Simulation summary

Task: estimate the r2SCAN with HSE06 band edges result for an arsenic interstitial (Asᵢ) in monoclinic HfO₂ (remark: a lower state may be missing; an unsure finite-size correction; the host's gap may be too narrow).
Answer: charge-state transition level (3+/5+) referenced to the VBM 1.01 eV, charge-state transition level (3+/5+) under the CBM 4.68 eV, charge-state transition level (+/3+) referenced to the VBM 2.89 eV and charge-state transition level (+/3+) under the CBM 2.80 eV